Simulation summary

r2SCAN gives the N_Ge–O_i complex in diamond-cubic Ge (at the measured lattice, charge 0, C1 symmetry, atom: the defect's O, with 2 Ge as neighbours) (remark: the cell may be too small) an Einstein frequency along the stiffest axis (all other atoms fixed) of 798 1/cm, a single-atom vibrational frequency along the axis of intermediate stiffness with all other atoms frozen of 349 1/cm and a ν̃_E (softest axis, all other atoms fixed) of 133 1/cm.
PBEsol at r2SCAN's lattice gives the C_B–Si_B complex in cubic BN (charge 0, Cs symmetry, atom: the defect's C, with 3 N and 1 Si as neighbours) an Einstein frequency along the stiffest axis (all other atoms fixed) of 983 1/cm.
r2SCAN predicts that the N_As–O_As complex in zinc-blende GaAs (charge +1, Cs symmetry, atom: the defect's N, with 4 Ga as neighbours) has an Einstein frequency along the stiffest axis (all other atoms fixed) of 507 1/cm, a single-atom vibrational frequency along the axis of intermediate stiffness with all other atoms frozen of 424 1/cm and a ν̃_E (softest axis, all other atoms fixed) of 395 1/cm.
r2SCAN predicts that the Ge_Si–P_Si complex in 4H-SiC (4H polytype, charge +1, Cs symmetry, atom: the defect's P, with 4 C as neighbours) has an Einstein frequency along the stiffest axis (all other atoms fixed) of 522 1/cm, a single-atom vibrational frequency along the axis of intermediate stiffness with all other atoms frozen of 520 1/cm and a ν̃_E (softest axis, all other atoms fixed) of 517 1/cm.
r2SCAN predicts that the Mg_Ga–H_i complex in cubic GaP (charge 0, Cs symmetry, atom: the defect's Mg, with 1 H and 3 P as neighbours) (remark: the cell may be too small) has an Einstein frequency along the stiffest axis (all other atoms fixed) of 366 1/cm, a single-atom vibrational frequency along the axis of intermediate stiffness with all other atoms frozen of 347 1/cm and a ν̃_E (softest axis, all other atoms fixed) of 189 1/cm.
r2SCAN gives the C_N–C_N complex in 2H-AlN (charge +3, Cs symmetry, atom: the other of the defect's two C, with 1 C and 4 Al as neighbours) an Einstein frequency along the stiffest axis (all other atoms fixed) of 1025 1/cm, a single-atom vibrational frequency along the axis of intermediate stiffness with all other atoms frozen of 527 1/cm and a ν̃_E (softest axis, all other atoms fixed) of 349 1/cm.
r2SCAN gives the C_O–Nb_Zr complex in m-ZrO2 (charge -2, at a 4-fold site of O, C1 symmetry, atom: the defect's C, with 1 Nb, 3 Zr and 2 O as neighbours) an Einstein frequency along the stiffest axis (all other atoms fixed) of 754 1/cm, a single-atom vibrational frequency along the axis of intermediate stiffness with all other atoms frozen of 613 1/cm and a ν̃_E (softest axis, all other atoms fixed) of 542 1/cm.
r2SCAN predicts that the N_O–Ti_Hf complex in ferroelectric orthorhombic HfO2 (charge +3, at a 3-fold site of O, C1 symmetry, atom: the defect's N, with 2 O, 1 Ti and 1 Hf as neighbours) (remark: the structure may be metastable in r2SCAN) has an Einstein frequency along the stiffest axis (all other atoms fixed) of 778 1/cm, a single-atom vibrational frequency along the axis of intermediate stiffness with all other atoms frozen of 597 1/cm and a ν̃_E (softest axis, all other atoms fixed) of 573 1/cm.
r2SCAN gives the P_N–F_i complex in wurtzite GaN (space group P6_3mc, hexagonal) (charge +3, C1 symmetry, atom: the defect's F, with 3 Ga as neighbours) (remark: the structure may be metastable in r2SCAN) an Einstein frequency along the stiffest axis (all other atoms fixed) of 442 1/cm, a single-atom vibrational frequency along the axis of intermediate stiffness with all other atoms frozen of 247 1/cm and a ν̃_E (softest axis, all other atoms fixed) of 220 1/cm.
r2SCAN gives the Ag_Zn–Na_Zn complex in wurtzite ZnO (charge -1, Cs symmetry, atom: the defect's Na, with 4 O as neighbours) an Einstein frequency along the stiffest axis (all other atoms fixed) of 293 1/cm, a single-atom vibrational frequency along the axis of intermediate stiffness with all other atoms frozen of 280 1/cm and a ν̃_E (softest axis, all other atoms fixed) of 267 1/cm.
PBEsol at r2SCAN's lattice gives S on Si's site next to Se on Si's site in diamond cubic Si (space group Fd-3m) (charge +1, C3v symmetry, atom: the defect's S, with 3 Si as neighbours) a highest single-atom vibrational wavenumber in a 64-site cell with one k-point and all other atoms frozen of 293 1/cm.
r2SCAN predicts that the O_C–O_C complex in cubic diamond (C) (charge +1, Cs symmetry, atom: the defect's O with the longer distance to its nearest C, with 3 C as neighbours) has an Einstein frequency along the stiffest axis (all other atoms fixed) of 722 1/cm, a single-atom vibrational frequency along the axis of intermediate stiffness with all other atoms frozen of 714 1/cm and a ν̃_E (softest axis, all other atoms fixed) of 636 1/cm.